- α-cristobalite SiO2(101) with 4.9 single silanols per nm², band of the torsion of OH bonded to Hf (one mode per cell) at the reacting site before the step Hf-O-H* + SiH(NMe2)3 → Hf-O-SiH(NMe2)2* + HNMe2 (earlier: HfCl4 binds at O-H and loses Cl as HCl, then H2O replaces the grafted group's Cl with OH, releasing HCl (three times)), 1.6 nm² cell: r²SCAN+rVV10 (remark: less sure, as it couples to atoms that were held) proportion of the band due to the named motion 76 %
- tetragonal strontium titanate in I4/mcm, Pt at the Ti position, charge +1, spin 1/2, about C1 symmetry, nucleus: O with 1 Pt at 1.93 Å, 1 Ti at 2.07 Å and 2 Sr at 2.65 to 2.68 Å, 1.93 Å from the atom with the most spin: r²SCAN on HSE06 geometries (remark: some of the distortion may be the host's own) ¹⁷O quadrupole coupling constant -6.69 MHz, atomic spin population (Voronoi partitioning) 0.143 electrons